Within RPBE, Al diffusion in bulk Cu (remark: the same calculation in r2SCAN missed its lab check) is found to have an excess energy of Al on a substitutional site over the most favorable Al configuration there of 0.00 eV and an E(Al_Cu + V_Cu pair) − E(most stable Al state there) of 0.99 eV. Al diffusion along the coincidence interface of Cu(111) with β-Si3N4(0001) (9:1 coincidence cell, rotation angle 0°, Si3N4 strained by -0.3% and -0.3%) was studied in GGA-PBEsol (remark: the same calculation in r2SCAN missed its lab check; an idealized interface), where its excess energy of Al on a substitutional site over the most favorable Al configuration there equals 0.00 eV, its E(Al_Cu + V_Cu pair) − E(most stable Al state there) equals 0.65 eV and its E(Al interstitial or interstitialcy) − E(most stable Al state there) equals 0.41 eV.